With r²SCAN, we obtain for Co at the Σ5 symmetric tilt grain boundary on the (210) plane with [001] tilt axis in fcc Ir (lowest-energy site, one solute atom per 0.83 nm²) a shortest Co–Ir interatomic distance involving the solute of 2.37 Å, a Co solute charge from Bader analysis of 0.57 e, an on-site moment of the Co solute by Hirshfeld population analysis of 1.99 μ_B and a volume of the Voronoi polyhedron around the Co solute of 14.5 Å³.